Simulation summary

PBEsol predicts that Mn migration by the vacancy mechanism in hcp Ru (P63/mmc) (path: the lowest for long-range travel, on Ru's site, paired with a vacancy of Ru) (remark: a rival form or path lies close; this method missed its lab check) has a ΔP_min, lowest principal value of the transition-state elastic dipole tensor less the orientational average of the ground-state one (P > 0 for expansion) of -1.9 eV, a middle principal value of the elastic dipole difference between the transition state and the orientational average of the ground state, positive for expansion of 0.3 eV and a max. principal value of the migration dipole tensor, transition state minus orientational average of the ground state (> 0 for expansion) of 9.6 eV.
r²SCAN predicts that Cu interstitial migration in beta-gallium sesquioxide (path: the lowest for long-range travel along one line, charge +1) (remark: not checked against measurements) has a ΔP_min, lowest principal value of the transition-state elastic dipole tensor less the orientational average of the ground-state one (P > 0 for expansion) of -1.0 eV, a middle principal value of the elastic dipole difference between the transition state and the orientational average of the ground state, positive for expansion of -0.6 eV and a max. principal value of the migration dipole tensor, transition state minus orientational average of the ground state (> 0 for expansion) of 0.2 eV.
r²SCAN gives Sn migration by the interstitial mechanism in wurtzite AlN (P63mc) (path: the lowest for long-range travel within one plane, charge 0) (remark: depends on the cell's size; a rival form or path lies close; not checked against measurements) a ΔP_min, lowest principal value of the transition-state elastic dipole tensor less the orientational average of the ground-state one (P > 0 for expansion) of -9.7 eV, a middle principal value of the elastic dipole difference between the transition state and the orientational average of the ground state, positive for expansion of -5.9 eV and a max. principal value of the migration dipole tensor, transition state minus orientational average of the ground state (> 0 for expansion) of 15.4 eV.
r²SCAN gives vacancy-assisted diffusion of substitutional As on Si sites in 4H-carborundum (path: the lowest for long-range travel within one plane, charge -2) (remark: a rival form or path lies close; the supercell may bias an open shell's anisotropy; not checked against measurements) a ΔP_min, lowest principal value of the transition-state elastic dipole tensor less the orientational average of the ground-state one (P > 0 for expansion) of -14.8 eV, a middle principal value of the elastic dipole difference between the transition state and the orientational average of the ground state, positive for expansion of -5.0 eV and a max. principal value of the migration dipole tensor, transition state minus orientational average of the ground state (> 0 for expansion) of 12.7 eV.